DFT results

monoclinic Pd$_{3}$RhNi (space group #8) | optPBE-vdW (remark: doubtful: it includes the strain energy of another functional's geometry) | E$_{mix}$ (ref. Rh$_{4}$Ni and Pd$_{4}$Ni, both I4/m): 44.35 meV/atom